Calculated properties

crystal  symmetry  system  functional  remark  result
Ni₃Rh₂ (101̄1)  R3̄m  4.5 Å thin film  DFT (PBEsol)  -  D(E) averaged from about 0.2 eV below to about 0.2 eV above E_F 2.027 states/eV per atom; near-E_F spin polarization -39.32 %; maximum atom-resolved spin moment 0.741 μB
Ag₃Cu₂ (110)  P4mm  4.0 Å thin film  HSE06 hybrid DFT  doubtful  D(E) averaged from about 0.2 eV below to about 0.2 eV above E_F 0.210 states/eV per atom
Ge₃RuSr (101̄0)  P6₃/mmc  10.6 Å thin film  r2SCAN meta-GGA  -  D(E) averaged from about 0.2 eV below to about 0.2 eV above E_F 0.612 states/eV per atom
Pd₅V  Cmmm  -  HISS  -  D(E) averaged from about 0.2 eV below to about 0.2 eV above E_F 0.407 states/eV per atom; near-E_F spin polarization 31.64 %; maximum atom-resolved spin moment 2.002 μB
NTiW (110)  I4₁md  8.9 Å thin film  DFT-LDA  -  D(E) averaged from about 0.2 eV below to about 0.2 eV above E_F 0.787 states/eV per atom
FeTi₂  I4/mmm  -  HSE06 hybrid DFT  -  D(E) averaged from about 0.2 eV below to about 0.2 eV above E_F 0.711 states/eV per atom; average Fermi velocity 3.435 10⁵ m/s
Cu₅Ni₆Ta (001)  P2/m  18.4 Å thin film  HSE06 hybrid DFT  -  D(E) averaged from about 0.2 eV below to about 0.2 eV above E_F 0.309 states/eV per atom
Pd6Ge2S  P-62m  (10-10) surface, 17.9 Å film  r2SCAN meta-GGA  -  D(E) averaged from about 0.2 eV below to about 0.2 eV above E_F 0.408 states/eV per atom
CaCoP₂Rh  I4̄m2  -  HSE06 hybrid DFT  -  D(E) averaged from about 0.2 eV below to about 0.2 eV above E_F 0.333 states/eV per atom; near-E_F spin polarization 20.55 %; maximum atom-resolved spin moment 1.388 μB
Sc₆SiSn₂ (101̄0)  P6̄2m  19.9 Å thin film  r2SCAN meta-GGA  -  D(E) averaged from about 0.2 eV below to about 0.2 eV above E_F 1.274 states/eV per atom
Co₂Si₂W (100)  I4/mmm  3.5 Å thin film  HSE06 hybrid DFT  -  D(E) averaged from about 0.2 eV below to about 0.2 eV above E_F 0.234 states/eV per atom; near-E_F spin polarization 0.41 %; maximum atom-resolved spin moment 1.905 μB
HfSe₂TaTe₂  C2/m  nanosheet, number of layers: 1  MS-B86bl  doubtful  D(E) averaged from about 0.2 eV below to about 0.2 eV above E_F 0.496 states/eV per atom
Cr₂N₂TiW  P4mm  -  DFT-LDA  -  D(E) averaged from about 0.2 eV below to about 0.2 eV above E_F 0.429 states/eV per atom
FeGeHf  P4/nmm  -  r²SCAN-L  -  D(E) averaged from about 0.2 eV below to about 0.2 eV above E_F 0.654 states/eV per atom
La2Fe2Al2C  C2/m  (010) surface, 6.3 Å film  HSE06 hybrid DFT  -  D(E) averaged from about 0.2 eV below to about 0.2 eV above E_F 0.594 states/eV per atom
AuIn6Bi2  P2/m  -  WC  -  D(E) averaged from about 0.2 eV below to about 0.2 eV above E_F 0.453 states/eV per atom
Ag₂In (010)  Pnma  6.3 Å thin film  DFT (PBEsol)  doubtful  D(E) averaged from about 0.2 eV below to about 0.2 eV above E_F 0.391 states/eV per atom
AgBiSn (100)  I4mm  6.7 Å thin film  r2SCAN meta-GGA  doubtful  D(E) averaged from about 0.2 eV below to about 0.2 eV above E_F 0.461 states/eV per atom
As₂MgZr₂ (101)  P4/mbm  12.8 Å thin film  DFT-LDA  -  D(E) averaged from about 0.2 eV below to about 0.2 eV above E_F 0.583 states/eV per atom
Ag₅SeTe₂ (010)  C2/c  13.4 Å thin film  r²SCAN+D3(BJ)-ATM  -  D(E) averaged from about 0.2 eV below to about 0.2 eV above E_F 0.436 states/eV per atom
NpSe3  P21/m  -  r²SCAN+D3(BJ)  -  D(E) averaged from about 0.2 eV below to about 0.2 eV above E_F 0.413 states/eV per atom; near-E_F spin polarization 100 %; maximum atom-resolved spin moment 3.071 μB
Ag₃BaSn (100)  I4mm  7.4 Å thin film  r2SCAN meta-GGA  -  D(E) averaged from about 0.2 eV below to about 0.2 eV above E_F 0.535 states/eV per atom
Au₂Bi₂Sn (010)  P2₁/m  4.3 Å thin film  r2SCAN meta-GGA  -  D(E) averaged from about 0.2 eV below to about 0.2 eV above E_F 0.254 states/eV per atom
Mo₄V₃ (100)  I4/mmm  6.1 Å thin film  r2SCAN meta-GGA  -  D(E) averaged from about 0.2 eV below to about 0.2 eV above E_F 1.104 states/eV per atom